Calculated properties

With LDA, we obtain for Hg3ZnS4 (Amm2) an average volume per atom of 23 Å3/atom.
Calculations on Mo$_{6}$C$_{5}$ (C2/m) with HSE06 yield an average volume per atom of 11 Å3/atom.